Simulation summary

[r2SCAN+rVV10] amorphous SiO2 with 4.1 OH/nm², band of the Si-O stretch of OH bonded to Si (mixed with the motion of the slab's own bonds; one mode per cell) at the reacting site after the step O-H* + SiMe3Cl → O-SiMe2Cl* + CH4, 1.5 nm² cell (remark: one small patch, and a learned potential made the glass; the product may have lower forms; less sure, as it couples to atoms that were held): contribution of the assigned motion to the band = 75 %
[r2SCAN+rVV10] hydroxyl-terminated monoclinic HfO2(-111) with 2.3 terminal and 2.3 bridged OH per nm², band of the skeletal bend at CH bonded to two C (mixed with the skeletal bend at C bonded to two C and N; the 3rd highest in wavenumber of 3 such; one mode per cell) at the reacting site after the step OH* + aniline → NHPh* + H2O, 1.3 nm² cell (remark: the product may have lower forms): contribution of the assigned motion to the band = 69 %
[r2SCAN+rVV10] GaN(0001) surface with 75% of the surface Ga sites terminated by NH2 and 25% by NH3, band of the rock of NH3 bonded to Ga (mixed with the wag of NH2 bonded to Ga; the higher in wavenumber of 2 such; 3 modes per cell), 1.0 nm² cell (remark: the slab has an unscreened polarization field): contribution of the assigned motion to the band = 71 %
[r2SCAN+rVV10] OH-terminated α-Al2O3(0001) with 15.3 bridging OH nm⁻², band of the rock of CH3 bonded to Si (mixed with the bend of OH bonded to two Al; the 2nd highest in wavenumber of 3 such; 2 modes per cell) at the reacting site after the step O-H* + SiMe3Cl → O-SiMe3* + HCl, 1.4 nm² cell (remark: the product may have lower forms): contribution of the assigned motion to the band = 51 %
[r2SCAN+rVV10] β-Si3N4(0001) with 6.0 NH2 and 6.0 NH per nm², band of the antisymmetric Mo-F stretch of F bonded to Mo (mixed with the motion of the slab's own bonds; the higher in wavenumber of 2 such; 2 modes per cell) at the reacting site after the step N-MoF5* + NH3 → N-MoF4(NH2)* + HF (earlier: MoF6 binds at N-H and loses F as HF; one surface proton had also moved), 1.5 nm² cell (remark: the product may have lower forms; less sure, as it couples to atoms that were held): contribution of the assigned motion to the band = 49 %
[r2SCAN+rVV10] fluorinated rutile TiO2(110), with 5.2 terminal F and 5.2 bridging F per nm², band of the skeletal bend at Ti bonded to two F and four O (mixed with the symmetric Ti-F stretch of F bonded to two Ti; motion of the slab's own bonds; 3 modes per cell), 1.1 nm² cell (remark: one of several forms of this termination; less sure, as it couples to atoms that were held): contribution of the assigned motion to the band = 49 %
[r2SCAN+rVV10] H–Si(111) (one Si–H bond per surface Si), band of the torsion of CH3 bonded to C (mixed with the Hf-N stretch of N bonded to two C and Hf; torsion of CH3 bonded to N; one mode per cell) at the reacting site after the step Si-H* + Hf(NEtMe)4 → Si-Hf(NEtMe)3* + HNEtMe, 1.2 nm² cell (remark: the product may have lower forms): contribution of the assigned motion to the band = 27 %
[r2SCAN+rVV10] bare Co(0001), band of the skeletal bend at S bonded to C and three Co (mixed with the Co-S stretch of S bonded to C and three Co; skeletal bend at Co bonded to 9 Co and S; one mode per cell) at the reacting site after the step EtSH → SEt* + H* (EtSH dissociates at a bond to H), 0.8 nm² cell (remark: the product may have lower forms): contribution of the assigned motion to the band = 23 %